DFT results

compound  space group  system  method  remark  result
monoclinic Mg3S2Se  Cc, monoclinic  neutral Se on the Mg site (site 1 of 3), 48-atom supercell  HSE06 hybrid DFT  -  mean outward displacement of first-shell atoms from the defect site 0.120 angstrom; maximum host-atom displacement 0.165 angstrom
tetragonal Y2CoNi4Ge3  P-4m2, tetragonal  As replacing Ge (5-fold site), 1 out of 9  BEEF-vdW  -  D(E) averaged from about 0.4 eV below to about 0.4 eV above E_F 0.798 states/eV per atom; spin polarisation near the Fermi level -20.70 %; largest on-site spin moment 1.663 μ_B
hexagonal SrGaSi  P-6m2, hexagonal  (11-20) surface plane, 22.9 Å thick film  HSE06 hybrid DFT  -  D(E) averaged from about 0.2 eV below to about 0.2 eV above E_F 0.269 states/eV per atom
trigonal InSiTe3  P-31m, trigonal  Mo replacing Te, 1 out of 18  rVV10  -  largest on-site spin moment 1.466 μ_B
monoclinic ordered Ba0.2Sr0.8O  C2/m, monoclinic  -  DFT (PBEsol)  -  heat of formation -2.8 eV/atom
orthorhombic In4PAsBi2  Amm2, orthorhombic  -  optPBE-vdW  -  volume per atom 34 Å^3/atom
B2 RhIn  -  Si replacing Rh, 1 out of 16  r2SCAN+SOC  doubtful: it includes the strain energy of another functional's geometry  substitutional energy 3.0 eV
TiAl2  P63/mmc  (10-10) surface, 13.2 Å film  EAM (force field)  -  surface energy 1.1 J m-2
Al5PAsSb3  Imm2  (010) surface, 8.4 Å film  r2SCAN+D3(BJ)  -  calculated E_g^dir 1.182 eV
cubic Cu4SnSb  F-43m, cubic  As replacing Sn, 1 out of 4  DFT (PBEsol)  -  substitutional energy 0.4 eV
tetragonal BeGaAlSe4  I-4, tetragonal  neutral Al vacancy, 56-atom supercell  DFT-LDA  -  cell spin magnetic moment 2.976 μ_B; largest on-site spin moment 0.234 μ_B
cubic TiNbMnRu  F-43m, cubic  (1 1 0) surface plane, 4.3 Å thick film  r2SCAN+rVV10  doubtful  workfunction 4.4 eV